LiZn2AlS4 (space group I-42m) by r²SCAN → E_form -1.22 eV/atom
In2MgSb4Sn (space group I-4, tetragonal) by r²SCAN → volumetric mass density 5.11 g/cm³, energy relative to competing phases 5 meV/atom
CdTe (space group I4_1md, tetragonal) by r2SCAN+D4 → net spin moment 0.00 Bohr magnetons per atom
ordered CuIn0.5Al0.5S2 (space group I-4, tetragonal) by HSE → E_form -0.81 eV/atom
elpasolite Cs2F6NaY by HSE → atomic volume 18.9 A^3/atom
MnO8SnSr4 (space group P4/mmm, tetragonal) by r2SCAN+U → maximum atomic magnetic moment μ_max 2.61 μB, magnetization 0.00 T, energetic preference for ferromagnetism over the lowest-lying alternative ordering -23 meV per magnetic atom
CsF3 (space group P4/mmm, tetragonal) by r2SCAN+rVV10 → computed band gap Eg 1.73 eV
Li5MnN2 (space group P6/mmm, hexagonal) by r²SCAN (remark: the magnetic order is undecided) → maximum atomic magnetic moment μ_max 3.29 μB, magnetization 0.00 T, modulus of the electron spin polarization P(EF) 0.0 %, energetic preference for ferromagnetism over the lowest-lying alternative ordering -0.5 meV per magnetic atom
Ga2Ti3 (space group P4/mbm, tetragonal) by r²SCAN → volumetric mass density 5.71 g/cm³, energy relative to competing phases 40 meV/atom, cohesive energy 4.42 eV/atom, density of states at the Fermi energy 0.62 per eV per atom
Al2CuZr (space group Cmcm, orthorhombic) by r²SCAN → E_form -0.44 eV/atom
ordered Na0.5Li0.5BaF3 (space group P4/mmm, tetragonal) by r²SCAN → E_form -3.69 eV/atom
Au2MgO4 (space group I4_1/a, tetragonal) by r²SCAN → volumetric mass density 9.66 g/cm³, energy relative to competing phases -17 meV/atom, cohesive energy 3.81 eV/atom
B4NScY2 (space group P6_3/mmc, hexagonal) by r²SCAN → net spin moment 0.00 Bohr magnetons per atom
Rb2K2ZnP2 (space group R-3m) by LAK → volumetric mass density 2.45 g/cm³, energy relative to competing phases 0 meV/atom
FeO10Sr9 (space group Cm, monoclinic) by r2SCAN+U → E_form -2.85 eV/atom
As4CeMg4 (space group C2/m, monoclinic) by GGA-PBE → net spin moment 0.00 Bohr magnetons per atom